orthorhombic As$_{2}$BIn$_{2}$Sb [Imm2] | SevenNet-l3i5 (machine-learned potential) | ΔH$_{f}$ 0.11 eV per atom
Pt5Au [P4/mmm] | r²SCAN | length of lattice vector a 2.793 angstrom | lattice parameter c 12.04 angstrom | D$_{calc}$ 20.73 g/cc | mean nearest-neighbor separation 2.783 angstrom
orthorhombic Ba$_{4}$PdPtSr$_{6}$ [Pmmm] | MACE-MPA-0 (machine-learned potential) | ΔH$_{f}$ -0.29 eV per atom
rhombohedral Ga$_{2}$O$_{6}$PtSr [R-3] | BEEF-vdW (remark: doubtful) | m$_{e}$* 2.18 m_e
orthorhombic Pt$_{4}$TaV$_{3}$ [Pmm2] | MS0 | ΔH$_{f}$ -0.55 eV per atom
triclinic C$_{4}$H$_{6}$O$_{2}$Se$_{2}$ [P-1], constrained to the C$_{4}$H$_{6}$O$_{2}$S$_{2}$ lattice | GGA-PBEsol (remark: doubtful) | directional harmonic mean hole mass ⟨1/m$_{h}$*⟩⁻¹ 2.536 m_e
orthorhombic CoFePdPt [Pmmm] | EAM (force field) (remark: without LO-TO splitting) | highest Γ-point phonon frequency 254 1/cm
tetragonal Ge$_{2}$LaRu$_{2}$Sr [P4mm] | HSE | average DOS within approximately ±0.2 eV of the Fermi level 0.583 states/eV per atom | Voigt–Reuss–Hill shear modulus 36.49 GPa | Young's modulus (Voigt–Reuss–Hill average) 88.28 GPa | C$_{11}$ 168.7 GPa | C$_{12}$ 55.52 GPa | C$_{13}$ 29.21 GPa